## monoclinic Pb2O3 (P21/c)
HSE06 results
calculated energy band gap: 2.00 eV

## monoclinic SbBO3 (Pc)
HSE06 results
calculated energy band gap: 4.27 eV

## trigonal Ga2Ru3Mo (P-3m1)
r2SCAN results
E_f: -0.28 eV/atom

## monoclinic Pb2OI2 (C2/m)
r2SCAN+rVV10 results
proportion of oxygen p states at the valence band edge: 7 %

## monoclinic CrCs3Cl6 (P21/c)
PBE results
magnetization M: 0.00 Bohr magnetons per atom

## rhombohedral AuOCl (R-3)
HSE06 results
calculated minimum direct band gap: 2.50 eV

## monoclinic CeRb2O3 (C2/m)
r2SCAN+rVV10 results
magnetization M: 0.00 Bohr magnetons per atom

## Ba3Cd2O3S2 (R3m), start: r²SCAN
G0W0@r2SCAN results
smallest vertical quasi-particle gap at the G₀W₀ level with an r²SCAN reference: 3.59 eV
energy difference between the lowest direct and fundamental quasiparticle gaps (G₀W₀, r²SCAN starting point): 0.20 eV

## rhombohedral AlNaS2 (R-3m)
DD-RSH-CAM results
calculated difference between the lowest direct and fundamental band gaps (E_dir − Eg) in DD-RSH-CAM: 0.59 eV

## orthorhombic AlCa2LiSi2 (Pmc21)
r2SCAN results
B0: 54 GPa

## Sr2FeMoO6 (I4/m), double counting: following, kelvin: 600
PBEsol+DMFT at 600 K results
proportion of states on the magnetic ions at that gap's poorer edge: 0.0 %

## cubic ReUK2O6 (Fm-3m)
r2SCAN+U results
magnetization M: 0.30 Bohr magnetons per atom

## rhombohedral MgLiF3 (R3c)
r2SCAN0 results
calculated minimum direct band gap: 11.62 eV
crystallographic density Dx: 3.03 g/cc
E_compound − E_competing phases: 14 meV per atom

## PbPtF6 (R-3m)
HSE06 under pressure (with r2SCAN's cells and pressures) results
HSE06 volume deformation potential of the minimum direct band gap: -1.36 eV

## OsVF6 (R-3)
r2SCAN+U results
calculated energy band gap: 0.00 eV

## tetragonal Cu3Rb2S3 (P4/nmm), without spin polarization
r2SCAN results
crystallographic density Dx: 4.48 g/cc
crystal binding energy relative to isolated atoms: 3.45 eV/atom
density of states at the Fermi level: 0.564 per eV per atom

## Li2CuO2(O2) (C2/m)
PBE results
crystallographic density Dx: 3.45 g/cc
E_compound − E_competing phases: 36 meV per atom
crystal binding energy relative to isolated atoms: 3.77 eV/atom
density of states at the Fermi level: 0.20 per eV per atom

## orthorhombic Sb2O3 (Pnnm)
r2SCAN+rVV10 results
crystallographic density Dx: 5.57 g/cc
crystal binding energy relative to isolated atoms: 4.25 eV/atom
measured: Sb2O3 (phase not stated): cohesive energy = 4.14 eV per atom (heats of formation); Sb2O3 (valentinite, Pccn): density = 5.76 g/cm³

## cubic InHfCo2 (Fm-3m)
r2SCAN results
E_f: -0.30 eV/atom

## monoclinic Nb3N5 (C2/m)
r2SCAN results
calculated minimum direct band gap: 1.66 eV

## Co2Ni3Zn5 (P4mm)
r2SCAN results
E_f: -0.14 eV/atom

## tetragonal FeCuCl4 (P-42c)
r2SCAN results
crystallographic density Dx: 2.92 g/cc
E_compound − E_competing phases: -37 meV per atom
crystal binding energy relative to isolated atoms: 3.27 eV/atom

## triclinic Cu2KF4 (P-1)
r2SCAN+rVV10 results
crystallographic density Dx: 3.83 g/cc
E_compound − E_competing phases: 179 meV per atom
crystal binding energy relative to isolated atoms: 3.77 eV/atom
density of states at the Fermi level: 0.86 per eV per atom

## trigonal VMn2Cl6 (P-31m)
r2SCAN+U+rVV10 results
largest atom-resolved magnetic moment: 4.48 μ_B
μ0M: 0.42 T
E(lowest non-FM order) − E(FM): -15 meV per magnetic atom